Simulation summary

an interstitial N atom beneath the NiSi2(111) surface with Si termination (N coverage 5.9 atoms/nm² (3 per cell), most weakly bound atom at its most stable subsurface site within 2.58 Å of the surface, the rest staying adsorbed) was studied in rev-vdW-DF2 (remark: the layer reconstructs the surface, and other reconstructions may be lower), where its vibrational frequency of N in the fixed host (lowest of three modes) equals 388 cm⁻¹, its vibrational frequency of N in the fixed host (middle of three modes) equals 625 cm⁻¹ and its vibrational frequency of N in the fixed host (highest of three modes) equals 688 cm⁻¹.

the atomic N adsorbate on the Si-terminated NbSi2 (10-12) facet (lowest-energy site at a coverage of 1.0 N/nm²) was studied in rev-vdW-DF2, where its vibrational frequency of N in the fixed host (lowest of three modes) equals 353 cm⁻¹, its vibrational frequency of N in the fixed host (middle of three modes) equals 425 cm⁻¹ and its vibrational frequency of N in the fixed host (highest of three modes) equals 672 cm⁻¹.